Calculated properties

interface between TiN(001) and KCl(110) | r²SCAN+rVV10 with HSE06 band edges | barrier height Φ_Bn 1.58 eV
largely disordered Sc/amorphous HfO₂ gate stack, interfacial oxygen 4.5 nm⁻² | r²SCAN (remark: a learned potential made the glass) | Φ_m,vac (separated metal slab) 3.214 eV
In₀.₁₈₇₅Al₀.₆₈₇₅Ga₀.₁₂₅N/Al₀.₂₅Ga₀.₇₅N heterojunction, coherently strained to (10−10)-oriented GaN | HSE06+SOC (remark: this method failed a lab check: barrier for holes) | ΔE_v (first layer relative to the second layer) -0.185 eV
Pm-3m ZrRh3(110) on Pbam Bi2Al4O9(010) | r²SCAN+rVV10 with HSE06 band edges (remark: this method failed a lab check: a barrier's change between two metals on one substrate) | barrier height Φ_Bn 1.22 eV | barrier height Φ_Bp 2.64 eV
TiTe₂/ML SnO | r²SCAN+rVV10 | unrelaxed work of separation W_sep 0.228 J/m^2 | height of the monolayer above the substrate surface 3.738 Å | work function Φ of the contact 5.022 eV | sheet-induced vacuum level shift -0.241 eV
YSb(100) (Fm-3m)/TmN(100) (Fm-3m) stack | r²SCAN+rVV10 (remark: this method failed a lab check: work of separation) | work of separation per unit area 0.74 J/m^2
Hf₂Ni/Ga₂AsSb(001) interface | r²SCAN | specific interfacial energy -0.24 J/m^2
Ti₂AlN(0001) (P6₃/mmc)/Co(111) (Fm-3m) stack | r²SCAN+rVV10 | work of separation per unit area 5.51 J/m^2 | minimum interfacial distance 2.40 Å | contact potential difference Φ(film) − Φ(substrate) -0.24 eV
RuAl(110) on Y2SiO5(001) (X2 oxyorthosilicate structure) | r²SCAN+rVV10 (remark: this method failed its lab check) | interface separation energy 1.11 J/m^2 | work of adhesion (capped at twice the metal surface energy) 1.11 J/m^2 | θ_c 126 °
BaB₂Se₆(001) (Cmce)/InSb(110) (F-43m) stack | r²SCAN+rVV10 | work of separation per unit area 0.32 J/m^2 | minimum interfacial distance 2.66 Å | interfacial dipole 0.44 eV
AlSb(110) (F-43m) covered by AcH₂(110) (Fm-3m) | r²SCAN+rVV10 with HSE06 band edges (remark: this method failed a lab check: a barrier's change between two metals on one substrate) | barrier height Φ_Bn 0.52 eV | barrier height Φ_Bp 1.04 eV
ScSe/SiGe(110) interface | r²SCAN | specific interfacial energy 0.45 J/m^2
film of SrSe(100) (Fm-3m) on Mg₃Nb₆O₁₁(01-12) (P-3m1) | r²SCAN+rVV10 with HSE06 band edges | ΔE_v (film relative to the substrate) -2.14 eV | ΔE_c (film relative to the substrate) -0.38 eV
LaBi(100) (Fm-3m)/Mg₂SiO₄(100) (Pnma) stack | r²SCAN+rVV10 (remark: this method failed a lab check: work of separation) | work of separation per unit area 1.08 J/m^2
C2/c Nb2O5(100) on Fd-3m MgAl2O4(111) | r²SCAN+rVV10 | work of separation per unit area 3.01 J/m^2 | minimum interfacial distance 1.86 Å | interfacial dipole 2.99 eV
PrCuS₂(001) (P2₁/c)/La₂SiO₅(10-1) (P2₁/c) stack | r²SCAN+rVV10 | work of separation per unit area 0.82 J/m^2 | minimum interfacial distance 2.37 Å | interfacial dipole 1.09 eV
film of Zn₂V₂O₇(021) (C2/m) on GeSe(001) (Pnma) | r²SCAN+rVV10 with HSE06 band edges | ΔE_v (film relative to the substrate) -3.19 eV | ΔE_c (film relative to the substrate) -1.07 eV
Cu₂ZnSiS₄(010) (Pmn2₁) covered by ZrSiSe(001) (P4/nmm) | r²SCAN+rVV10 with HSE06 band edges (remark: this method failed a lab check: a barrier's change between two metals on one substrate) | barrier height Φ_Bn 1.63 eV | barrier height Φ_Bp 1.07 eV
PtSi/GaAs(001) interface | r²SCAN with HSE06 band edges (remark: this method failed a lab check: a barrier's change between two contacts on one III–V crystal; this method failed a lab check: a barrier's change between two nitrides or other such compounds on Si or Ge) | barrier height Φ_Bn 0.71 eV | barrier height Φ_Bp 0.52 eV
Pnma BeAl2O4(100) on I4/mmm Bi2O2Te(112) | r²SCAN+rVV10 with HSE06 band edges | ΔE_v (film relative to the substrate) -3.07 eV
In0.25Al0.75As0.25P0.75/ZnSe on GaAs(110) | HSE06+SOC | ΔE_v (first layer relative to the second layer) 0.332 eV | calculated E_g(first layer) 2.054 eV | calculated E_g(second layer) 2.318 eV
Ni₂B(101) (I4/mcm)/BiScO₃(010) (Cc) stack | r²SCAN+rVV10 (remark: this method failed a lab check: work of separation) | work of separation per unit area 1.73 J/m^2
amorphous Pr2Zr2O7 on 4H-SiC | r²SCAN with hybrid band edges (remark: a learned potential made the glass; this method failed a lab check: barrier for electrons; 4f levels left out) | ΔE_c (insulator relative to the semiconductor) 0.337 eV
Ni₂In/AlGaSb₂(001) interface | r²SCAN with HSE06 band edges (remark: this method failed its lab check) | barrier height Φ_Bn 0.43 eV | barrier height Φ_Bp 0.42 eV